formula & theory & minimum adsorbate–surface C–Rh distance [Å] & largest C-C bond length inside the adsorbate [Å] & carbon–hydrogen bond length in the adsorbate [Å] \\
\hline
CH$_{3}$CHC adsorbate on Rh(111) & rev-vdW-DF2 & 1.97 & 1.50 & 1.10 \\